Computed values

HSE06 on r²SCAN geometries gives an O atom (bonded to 1 In, 1 Ga and 2 Zn at 1.84 to 2.52 Å) in amorphous InGaZnO4 (cooled at 270 K/ps) (defect-free, quenched sample 5) (remark: such values missed their lab check; a learned potential made the glass) a ¹⁷O QCC (C_Q) of -2.71 MHz.